CaPt₂O₄ in P4₂/mmc by optB86b-vdW → electronic DOS in a window of about ±0.4 eV centered on the Fermi energy 0.626 states/eV per atom
La₆In₂NO in Fm3̄m, point defect Cᵢ×, 40-atom cell by r2SCAN → electronic DOS in a window of about ±0.4 eV centered on the Fermi energy 0.515 states/eV per atom
TiTaNb2N4 in P4mm, neutral N vacancy (next to 1 Nb, 1 Ta and 4 Ti), 32-atom cell by r2SCAN+SOC → electronic DOS in a window of about ±0.4 eV centered on the Fermi energy 0.445 states/eV per atom
Co4Pd2PtMn2 in C2/m by PBEsol → electronic DOS in a window of about ±0.4 eV centered on the Fermi energy 1.238 states/eV per atom, spin polarization around the Fermi energy -23.43 %, highest Gamma-point phonon wavenumber of the calculated cell 264.7 cm^-1, maximum spin magnetic moment on a single atom 3.280 μB, alloy formation enthalpy from the C2/m parent compounds Co₄Pd₃Mn₂ and Co₄Pt₃Mn₂ 3.024 meV/atom